Computed values

| Formula | Symmetry | Method | Formation energy [eV/atom] |
|---|---|---|---|
| Ti$_{2}$LaSbO$_{6}$ | Cm | SevenNet-l3i5 (machine-learned potential) | -2.6 |
| CaRbI$_{3}$ | Pnma | DFT-PBEsol | -1.8 |